Simulation summary

Crystal  Symmetry  Case  Theory  Remark  Result  expt.
a-Ga2O3  -  O atom (bonded to 3 Ga; 3.18 Å from the defect) at interstitial H (charge -1; as H on metal; nearest metals Ga at 1.5 Å, Ga at 3.0 Å, Ga at 3.1 Å, Ga at 3.1 Å and Ga at 3.2 Å)  r²SCAN  not checked against measurements; a learned potential made the glass; usually not the lowest form at this charge; without the cell's charged background, about 0.2 eV higher per unit of positive charge; with the core hole its sign may differ  initial-state O 1s core-level binding energy shift relative to the O average in the defect-free film -0.52 eV; initial-state ΔBE(O 1s) vs. the same atom without the defect 0.03 eV  -
gaseous CoH(CO)4  -  name: tetracarbonylhydridocobalt  ωB97M-V without VV10//ωB97X-D3(BJ)  -  electric dipole moment 0.53 D  -
β-Si3N4  P63/m  O on N's site next to a vacancy of N, charge -1, spin 1/2, on the N site with 3 Si at a mean 1.73 Å and the N site with 3 Si at a mean 1.74 Å, about Cs symmetry, nucleus: Si with 2 N at 1.90 to 1.91 Å and 2 Si at 2.33 Å, with the most spin  r2SCAN on HSE06 geometries  -  atomic spin population (Voronoi partitioning) 0.611 electrons  -
the reaction W(N(CH3)2)* + H* → W* + HN(CH3)2* on Si-terminated tetragonal WSi2(112)  -  -  r2SCAN+rVV10//rev-vdW-DF2  this method puts whole depositions too far uphill  reaction energy at infinite separation of the adsorbed species 1.16 eV  -
non-crystalline HfO2 carrying 6.7 OH per nm² of surface  -  Cl atom (bonded to Al, and to Hf of the surface) of intact adsorbed AlCl3, adsorbed at an areal density of 0.84/nm²  r2SCAN+rVV10  one small patch, and a learned potential made the glass; a bond of the surface opens  d_Cl-Al 2.18 Å; chlorine–hafnium bond distance to the surface 3.03 Å; height above the topmost non-hydrogen atom of the adsorbate-free surface -0.9 Å  -
polar orthorhombic (Pca21) Hf0.5Zr0.5O2 with Ge on 9.38% of the cation sites  -  stress-free, one quasi-random Zr15Hf14Ge3O64 cell, single domain, axis 1 the long one and 3 along the polarization as counted from fluorite  HSE06  not checked against measurements; the polar phase is strongly distorted; uncertain, as one strain is very soft  piezo coefficient d33 -7.5 pm/V; piezo coefficient d31 -20.5 pm/V; piezo coefficient d32 2.2 pm/V; piezo coefficient d15 -41.0 pm/V; piezo coefficient d24 12.0 pm/V  -
Si(100)-(2×1):F with one F per dimer atom  -  etch step (*Si)2(*SiF)SiF + CF2(g) → (*Si)2SiF-CF2-*SiF (CF2 inserting into the Si-Si dimer bond), simulation cell of 1.18 nm²  r2SCAN+rVV10  -  outward dipole moment of the cell at the TS relative to the unreacted surface 0.35 e Å; transition-state Hirshfeld charge of the reacting carbon atom 0.20 e; change Δp in the outward component of the cell's electric dipole moment from the starting surface to the final state with products adsorbed -0.09 e Å  -
fragmentation of adsorbed SiCl3OCH3 into CH3O and SiCl3 adspecies on Si-terminated NbSi2(10-12)  -  -  RPBE//rev-vdW-DF2  DFT didn't follow the whole path  apparent activation barrier, referenced to the gas-phase reactant 1.09 eV  -
non-crystalline InGaZnO4 carrying 6.9 OH per nm² of surface  -  surface O atom (bonded to H and Ga, and to Si of the adsorbate; donating an H bond to O; 0.4 Å above the adsorbate-free surface's top heavy atom) beside intact adsorbed SiH2Cl2, adsorbed at an areal density of 0.86/nm²  r2SCAN+rVV10  one small patch, and a learned potential made the glass; the surface is metastable, as it has a lower form; at best metastable, as a reacted form is lower  d_O-H 1.01 Å; d_O-Ga 1.87 Å; O–Si(ads) bond length 1.84 Å; length of the hydrogen bond donated to oxygen, measured between H and the acceptor 1.61 Å  -
the reaction Ni(tmeda)Cl2* + Al(C2H5)3* → Ni(tmeda)Cl* + Al(C2H5)3Cl* on Al/Ni-terminated NiAl(110)  -  tmeda: tetramethylethylenediamine  r2SCAN+rVV10//rev-vdW-DF2  this method puts whole depositions too far uphill  reaction energy at infinite separation of the adsorbed species -0.38 eV  -
gas-phase dissociative ionization e⁻ + SiMe3I → SiMe2I + CH3⁺ + 2 e⁻  -  -  r2SCAN-D4//ωB97X-D3(BJ)  not checked against measurements  0 K thermochemical threshold energy 13.70 eV  -
amorphous BN with sp² bonding  -  one Kr atom, guest in the most stable position of one cell, its centre 3.07 Å from the nearest atom of the empty glass, nearest guest–host pair Kr–B at 3.14 Å  r2SCAN on r2SCAN+rVV10 geometries  not checked against measurements; the glass is a bond-switching model  E_sol (vs. free gas, < 0 if bound) 0.08 eV  -
isolated slab with 8 metal-atom layers built from bulk ferroelectric Pca21 Hf0.5Zr0.5O2 in the (011) orientation  -  spontaneous polarization along c, Hf and Zr on alternating atomic planes, 2:1 F-for-O exchange, 2 O replaced per 37 Å² of each surface  r2SCAN+rVV10  not checked against measurements  mean bond length of F bound to 1 cation (at the polarization's positive face) 1.89 Å; mean Bader charge of F bound to 1 cation (at the polarization's positive face) -0.66 e; mean bond length of fluorine with 2 cation neighbours on the positively polarised face 2.16 Å; average Bader charge of F_2c on the P+ surface -0.79 e; mean bond length of fluorine with 3 cation neighbours on the positively polarised face 2.24 Å; average Bader charge of F_3c on the P+ surface -0.77 e  -
α-quartz SiO2  P3221  Zr on Si's site next to a vacancy of O, charge +1, spin 1/2, about C1 symmetry, nucleus: O with 2 Si at 1.61 Å, 3.77 Å from the atom with the most spin  DD-PBE0 on HSE06 geometries  this charge is never the stable one  isotropic hyperfine parameter a for ¹⁷O -2.04 MHz; anisotropic ¹⁷O hyperfine coupling constant b (A∥ = a + 2b) -0.48 MHz; CQ(¹⁷O) -5.26 MHz; atomic spin population (Voronoi partitioning) 0.003 electrons  -
the gas-phase protolysis Pt(MeCp)(CH3)3 + N2H4 → Pt(NH2NH)(CH3)3 + MeCpH  -  MeCpH: 1-methylcyclopentadiene  r2SCAN-D4//ωB97X-D3(BJ)  the same calculation in ωB97M-V missed its lab check on transition metals' reaction enthalpies  ΔH_rxn at 298 K 121.4 kJ mol⁻¹  -
Mo(110)-(2×1)-O (θ = 1/2, 3-fold hollow sites)  -  surface Mo atom (bonded to 2 O, H and 10 Mo; 1.1 Å below the adsorbate-free surface's top heavy atom) beside reacted HBr (split into Br (on Mo) and H (on Mo)), adsorbed at an areal density of 0.89/nm²  r2SCAN+rVV10  other products may be lower  shortest Mo–O bond 2.03 Å; length of the longest molybdenum–oxygen bond 2.06 Å; d_Mo-H 2.03 Å; length of the shortest molybdenum–molybdenum bond 2.66 Å; longest Mo–Mo bond 3.17 Å  -
isolated neutral Na–Sr atom pair  -  lowest-energy electronic state found  scalar-relativistic r2SCAN  -  energy of the second-lowest electron configuration found relative to the lowest at r = 3 Å 0.42 eV; energy of the second-lowest electron configuration found relative to the lowest at r = 3.25 Å 0.60 eV; energy of the second-lowest electron configuration found relative to the lowest at r = 3.5 Å 0.75 eV  -
S solutes at the symmetric Σ11 (113)[1-10] tilt boundary in fcc Ir  -  number of solute atoms per unit GB area = 1.17 nm⁻²  PBEsol  the same calculation in r2SCAN missed its lab check  min. E_seg, E(most stable segregation site) − E(most stable site in bulk Ir) -0.88 eV  -
an O vacancy near the interface of orthorhombic Hf0.5Zr0.5O2(100) on amorphous SiO2  -  4.6 Å into the amorphous SiO2 from interface 2, at a site bonded to 2 Si  HSE06  one site in one model; this method missed its lab check  29Si isotropic hyperfine interaction at the main spin-bearing atom, charge state +1 -1189.1 MHz  -
a-InZnO (In:Zn = 1:2)  -  Zn atom (with a share of the trapped electrons; neighbours O at 1.95, 1.96 and 2.07 Å; nearest metal In at 2.58 Å; 3.04 Å from the defect) at interstitial H (charge -1; as a hydroxyl; nearest metals Zn at 2.3 Å, Zn at 2.4 Å, Zn at 2.5 Å, In at 2.8 Å and Zn at 3.0 Å)  r²SCAN  such values missed their lab check; a learned potential made the glass; metals trap two of the electrons, and in HSE06 such forms are almost never as stable as charge +1  C_Q(⁶⁷Zn) 14.8 MHz; quadrupolar asymmetry parameter ηQ 0.49  -
a-InZnO (In:Zn = 1:5)  -  Zn atom (bonded to 4 O; 3.12 Å from the defect) at an O vacancy holding one H (charge -1; as H on metal; the missing O was bonded to 4 Zn; nearest metals Zn at 1.8 Å, Zn at 1.9 Å, Zn at 2.1 Å, Zn at 2.7 Å and Zn at 3.1 Å)  r²SCAN  not checked against measurements; a learned potential made the glass; it may ionize in a larger cell; metals trap two of the electrons, and in HSE06 such forms are almost never as stable as charge +1; without the cell's charged background, about 0.2 eV higher per unit of positive charge; with the core hole its sign may differ  initial-state Zn 1s core-level binding energy shift relative to the Zn average in the defect-free film -0.06 eV; initial-state ΔBE(Zn 1s) vs. the same atom without the defect 0.13 eV  -
Lu2Pd2In  P4/mbm  r2SCAN structure  LAK  -  ρ₀λ product along a (constant mean free path approximation) 26.5 ×10⁻¹⁶ Ω m²; (ρ₀λ)_c, constant mean free path 15.8 ×10⁻¹⁶ Ω m²; ρλ (constant λ, from direction-averaged σ) 21.6 ×10⁻¹⁶ Ω m²  -
Cs-I  -  -  r²SCAN  -  a 6.271 Å  a = 6.04 Å (bcc)
gas-phase dissociative ionization e⁻ + GaMe(NHtBu) → GaMe + NHtBu⁺ (rearranged) + 2 e⁻  -  -  ωB97M-V//ωB97X-D3(BJ)  not checked against measurements  0 K thermochemical threshold energy 6.70 eV  -